Simulation summary

* Pd7Ga3 (C2/m): DFT-PBE minimum distance between any two atoms 2.549 Å
* MnFe2Ni3 (P2/m): DFT-PBEsol minimum distance between any two atoms 2.424 Å
* ordered Hf0.5Ti0.5Ge0.5Si1.5 (C2): DFT (r2SCAN) minimum distance between any two atoms 2.577 Å
* monoclinic InGaO3: DFT-PBEsol minimum distance between any two atoms 1.832 Å